| Formula | System | Method | Remark | Log10 of the rate of crossing the barrier in s⁻¹ (from the gas at 1 Torr, per free site, 400 °C) | Log10 of the rate of crossing the barrier in s⁻¹ (from the gas at 1 Torr, per free site, 600 °C) | Log10 of the rate of crossing the barrier in s⁻¹ (from the gas at 1 Torr, per free site, 800 °C) | Log10 of the rate of crossing the barrier in s⁻¹ (from the gas at 1 Torr, per free site, 1000 °C) |
|---|---|---|---|---|---|---|---|
| Cl-covered Si(001)-2×1, strained by +3.0% in its plane | reaction H2(g) + Cl* → H* + HCl(g) (exchange with a surface group; the two bonds swap partners) at a surface Si atom, 2.51 nm² cell | transition-state theory on ωB97M-V//r²SCAN+rVV10 | not checked against measurements | -10.4 | -7.0 | -4.9 | -3.4 |